Formula  Symmetry  Case  Method  Remark  Result
tetragonal ordered Cs0.25K0.25Na0.5MgP  I4mm  -  mBJ  -  conduction-band effective mass 0.37 mₑ
hexagonal Sc2SnN  P6_3/mmc  -  PBEsol  without LO-TO splitting  highest Γ-point phonon frequency 487 cm-1
hexagonal YNi3B2  P6/mmm  -  vdW-DF2  -  ΔHf -0.38 eV/atom
tetragonal SrTlAlSe4  P4/nbm  -  PBEsol  -  ΔHf -0.98 eV/atom
CdSiCl6  R-3  -  optB86b-vdW  -  conduction-band effective mass 0.48 mₑ
CrF6  R-3  +1.5% biaxial strain in the (11-20) plane  r²SCAN+rVV10  doubtful: two programs disagree under rev-vdW-DF2  volume 11.9 Å^3/atom
tetragonal Mg2NaAlSe4  I-42m  -  MACE-MPA-0+D3(BJ) (machine-learned potential)  doubtful: it relaxed to a cell whose proportions differ from the given one's by over 8%  volume 24.9 Å^3/atom
orthorhombic Ir3RuO8  Immm  uniaxial [100] strain of +3%  r2SCAN  -  volume 10.7 Å^3/atom